DFT results

According to HSE06, Pb2STe (R-3m) (at 2 GPa) has a theoretical band-gap energy of 0.84 eV.